Simulation summary

compound; method; remark; activation barrier from the separately adsorbed reactants [eV]
the reaction CH3OH* + Cl* → CH3O* + HCl* on Rh(111); rev-vdW-DF2; "this method missed its lab check; only an estimate, as no saddle converged"; 1.53
reaction MoCp(CO)2(NO)* + O* → Mo(CO)2(NO)* + cyclo[CH(O)CHCHCHCH]* on Mo(111); RPBE//rev-vdW-DF2; only an estimate, as no saddle converged; 2.41
cyclo[CCHCH(O)CHCH](ads) + O(ads) → cyclo[CCCH(O)CHCH](ads) + OH(ads) on Ru(10-11); RPBE//rev-vdW-DF2; the barrier may be too low, as DFT didn't follow the whole path; 1.77
cyclo[CCH(O)CHCH2CHCH](ads) + O(ads) → cyclo[CCH(O)CHCHCHCH](ads) + OH(ads) on Ir(211); r2SCAN+rVV10//rev-vdW-DF2; the same calculation in rev-vdW-DF2 missed its lab check; 1.44